DFT results

| compound | space group | case | method | remark | energy relative to the P3m1 order with 0% unlike pairs [meV/atom] |
|---|---|---|---|---|---|
| V3WSi2C6 | P3m1 | P3m1 order with 33% unlike pairs | DFT (PBEsol) | - | -13.25 |
| W<sub>3</sub>S<sub>2</sub>Se<sub>2</sub>Te<sub>2</sub> | P3m1 | P3m1 ordered phase, 4% dissimilar pairs | rev-vdW-DF2 | - | -3.058 |
| TaW<sub>3</sub>S<sub>2</sub>Se<sub>4</sub>Te<sub>2</sub> | P3m1 | P3m1 ordered phase, 8% dissimilar pairs | MACE-MPA-0 (machine-learned potential) | doubtful: it includes the strain energy of another functional's geometry | -0.561 |